Computed values

When NaPH2 in C2/c, No. 15 is calculated with r2SCAN+rVV10, the compression modulus is 19 GPa.

We ran r2SCAN+rVV10 on La5Bi3 in P63/mcm, No. 193 and found that its compression modulus is 54 GPa.

We ran r2SCAN+rVV10 on BaSe3 in P-421m, No. 113 and found that its compression modulus is 37 GPa.

We ran r²SCAN on Mg2TaN3 in Cmc21, No. 36 and found that its compression modulus is 130 GPa.

We ran r²SCAN on CaIr2O6 in P-31m and found that its compression modulus is 112 GPa.

When LuPtGe in Pnma is calculated with r²SCAN, the compression modulus is 141 GPa.

We ran r²SCAN on TbCoSi3 in I4mm, No. 107 and found that its compression modulus is 133 GPa.

When Hf2V3Co in R-3m, No. 166 is calculated with r2SCAN+rVV10, the compression modulus is 178 GPa.